Computed values

Formula, Symmetry, Method, Remark, Result
Tb8CoGa3, "P6_3mc, No. 186", r2SCAN, 4f levels left out; 4f moments left out, gap slope with pressure -14.9 meV/GPa; theoretical gap slope with log volume 0.82 eV; theoretical least direct gap slope with log volume 0.83 eV; log moment slope with log volume 9.50; hydrostatic bulk modulus 55.5 GPa
GaNb4Te8, R3m, r²SCAN+rVV10, -, gap slope with pressure -33.7 meV/GPa; theoretical gap slope with log volume 2.08 eV; theoretical least direct gap slope with log volume 2.06 eV; log moment slope with log volume 4.28; hydrostatic bulk modulus 61.8 GPa
Mg3MnH7, "P6_3/mmc, No. 194", r2SCAN, -, gap slope with pressure 8.4 meV/GPa; theoretical gap slope with log volume -0.57 eV; theoretical least direct gap slope with log volume -0.57 eV; hydrostatic bulk modulus 67.9 GPa
YFeSbO6, P312, r²SCAN+U, -, gap slope with pressure -2.1 meV/GPa; theoretical gap slope with log volume 0.30 eV; theoretical least direct gap slope with log volume 0.33 eV; log moment slope with log volume 0.19; hydrostatic bulk modulus 147 GPa